DFT results

We ran r2SCAN+rVV10 on the reaction O-AlCl2* + N2H4 → O-AlCl(NHNH2)* + HCl (co-reactant's ligand exchange; following O-H* + AlCl3 → O-AlCl2* + HCl; the grafted Al is bonded to one O and one OH of the surface) on α-cristobalite SiO2(101) with 4.9 single silanols per nm² (1.63 nm² cell) and found that its length of the newly formed Al–N bond in the product is 1.81 Å.